Calculated properties

[r2SCAN+rVV10] Ga₂Se₂Te (I4₁md, no. 109), (101) surface (remark: may be polar): surface formation energy = 0.6 J/m2
[r2SCAN+rVV10] Bi₄GeSe₇ (P3̄m1, no. 164), (0001) surface: surface formation energy = 0.1 J/m2
[r2SCAN+rVV10] Al₃₁Bi₁₆P₁₆Pd (C2, no. 5) (remark: the magnetic order is undecided): largest site-resolved magnetic moment = 0.14 μ_B, μ0M = 0.01 T
[r2SCAN+U] GaO₉V₃ (C2/c, no. 15): mean atomic volume = 15 A^3/atom
[r2SCAN+rVV10] Pd6Te (R-3m), (11-20) surface: WF = 5.0 eV
[DD-RSH-CAM] S (P3221): calculated DD-RSH-CAM Eg(min. direct) − Eg(fundamental) = 0.19 eV
[r2SCAN] Ir₃Mg₂Ti (P3̄m1, no. 164): crystallographic density Dx = 12.75 g/cm^3, E_hull (compound itself excluded from the hull) = 23 meV atom⁻¹, atomisation energy per atom = 5.61 eV per atom, total DOS at the Fermi energy = 0.35 per eV per atom
[r2SCAN] Zn4CrSn3P16O48 (P1): shear modulus = 20 GPa, elastic modulus (E) = 51 GPa
[r2SCAN] Rh4Be3Si (I4/mmm), (112) surface: WF = 4.5 eV
[r2SCAN] AlInO₂ (R3̄m, no. 166), no spin: crystallographic density Dx = 5.33 g/cm^3, atomisation energy per atom = 4.51 eV per atom, total DOS at the Fermi energy = 0.041 per eV per atom
[HSEsol] Cu₂HgSe₂SnTe₂ (C2, no. 5): net magnetization = 0.0 Bohr magnetons per atom
[G0W0 from r2SCAN] C₄Ga₄Ge (P6₃mc, no. 186), atoms: as cut: calculated G₀W₀ quasiparticle band gap = 1.58 eV
[HSE06 with spin-orbit coupling where it matters, over all directions] N₄WZn₃ (Pmn2₁, no. 31): me* = 0.93 m₀
[r2SCAN] Hf₂N₃Y₂ (C2/m, no. 12): net magnetization = 0.0 Bohr magnetons per atom
[r2SCAN+U] Fe₁₁O₁₂ (P1̄, no. 2), (201̄) surface: surface formation energy = 0.8 J/m2
[r2SCAN] erbium hafnate pyrochlore (remark: 4f levels left out): calculated E_gap = 3.5 eV
[r2SCAN] FeNiSb₄ (P2/m, no. 10): net magnetization = 0.0 Bohr magnetons per atom
[r2SCAN] B₂Ni₅Zr (C2/m, no. 12): net magnetization = 0.0 Bohr magnetons per atom
[rev-vdW-DF2] Mo2Te3Se (P3m1): net magnetization = 0.0 Bohr magnetons per atom
[r2SCAN+rVV10] CdMg₃Se₄ (Pmn2₁, no. 31), neutral Se vacancy (VSe): change in net spin moment caused by a single vacancy = 0.00 μ_B
[r2SCAN] Fe₇Ga₃ (R3̄m, no. 166): largest site-resolved magnetic moment = 2.72 μ_B, μ0M = 1.68 T, absolute spin polarisation at the Fermi level = 64 %, energy of the lowest non-ferromagnetic order relative to the ferromagnetic state = 33 meV per magnetic atom
[band alignment in G0W0 (on r2SCAN's bands)] CaGeSr (Pnma, no. 62), (001) surface (remark: about 0.4 eV more on a face of like energy): ionisation energy of the most stable surface (G₀W₀) = 2.98 eV, electron affinity χ at the G_0W_0 level = 1.97 eV
[HSE06] LiO₈Pa₃ (C2, no. 5): ΔHf = -3.6 eV per atom
[r2SCAN+U] NaVO2 (R-3m): shear modulus = 83 GPa, elastic modulus (E) = 205 GPa
[r2SCAN+rVV10] Br₂La₂N (R3̄m, no. 166): calculated E_gap = 0.0 eV
[r2SCAN] Au₂GeO₃ (P2₁2₁2₁, no. 19): calculated E_gap = 0.9 eV
[r2SCAN+rVV10] CaF₆Pd (R3̄, no. 148): bulk modulus = 32 GPa
[r2SCAN] Ca₃In₂O₆ (Pbam, no. 55): bulk modulus = 117 GPa
[r2SCAN] Mo₇W₅ (P2/m, no. 10): ΔHf = 0.0 eV per atom
[r2SCAN] CdInZr₂ (P4/mmm, no. 123): shear modulus = 42 GPa, elastic modulus (E) = 111 GPa
[r2SCAN] Ir₃Th (R3̄m, no. 166), (0001) surface: surface formation energy = 2.0 J/m2
[r2SCAN] O₉Te₂V₂ (Fdd2, no. 43), (010) surface: surface formation energy = 0.4 J/m2